Computed values

We ran GFN1-xTB (tight binding) on epsilon-titanium monoxide (-1.6% biaxial strain in the (10-10) plane) and found that its electronic DOS in a window of about ±0.2 eV centered on the Fermi energy is 0.845 states/eV per atom, its E_strain is 4.387 meV atom⁻¹ and its mean in-plane stress σ∥ (positive = tensile) is -4.932 GPa. When HfZrTiSe6 in P312 is calculated with LDA (VWN), the electronic DOS in a window of about ±0.2 eV centered on the Fermi energy is 0.155 states/eV per atom. We ran r2SCAN on NiW3B4 in Cm (+1.8% shear strain between [100] and [010]) and found that its electronic DOS in a window of about ±0.2 eV centered on the Fermi energy is 0.338 states/eV per atom, its E_strain is 1.931 meV atom⁻¹ and its shear stress is 3.429 GPa. When LiMgIrSn in F-43m is calculated with revTPSS, the electronic DOS in a window of about ±0.2 eV centered on the Fermi energy is 0.407 states/eV per atom and the mean Fermi velocity ⟨vF⟩ is 7.768 10⁵ m/s. We ran HISS on Hf2Ta2CN3 in P3m1 and found that its electronic DOS in a window of about ±0.2 eV centered on the Fermi energy is 0.300 states/eV per atom. We ran HSE06 on LaRhP in I4_1md and found that its electronic DOS in a window of about ±0.2 eV centered on the Fermi energy is 0.404 states/eV per atom. We ran r2SCAN on Ta4GaSiN2 in P-6m2 (on the lattice of V4GaSiN2) and found that its electronic DOS in a window of about ±0.2 eV centered on the Fermi energy is 0.372 states/eV per atom. We ran r2SCAN on Ti2W in I4/mmm (+3% biaxial strain in the (001) plane, other dimensions held) and found that its electronic DOS in a window of about ±0.2 eV centered on the Fermi energy is 1.661 states/eV per atom, its mean Fermi velocity ⟨vF⟩ is 2.519 10⁵ m/s, its E_strain is 31.19 meV atom⁻¹ and its mean in-plane stress σ∥ (positive = tensile) is 9.261 GPa. We ran MS1 on AuSn2 in I4/mcm and found that its electronic DOS in a window of about ±0.2 eV centered on the Fermi energy is 0.396 states/eV per atom. When bismuth oxytelluride in I4/mmm (-0.8% biaxial strain in the (110) plane) is calculated with PBEsol+D3, the electronic DOS in a window of about ±0.2 eV centered on the Fermi energy is 0.063 states/eV per atom. When Pt2Si in I4/mmm (-2% uniaxial strain along [001]) is calculated with r2SCAN+SOC, the electronic DOS in a window of about ±0.2 eV centered on the Fermi energy is 0.311 states/eV per atom, the mean Fermi velocity ⟨vF⟩ is 7.948 10⁵ m/s, the E_strain is 3.597 meV atom⁻¹ and the uniaxial stress σ (positive in tension) is -2.996 GPa. We ran HSE06 on SrAu2Sn2 in I4/mmm (on the lattice of SrAu2Al2) and found that its electronic DOS in a window of about ±0.2 eV centered on the Fermi energy is 0.302 states/eV per atom.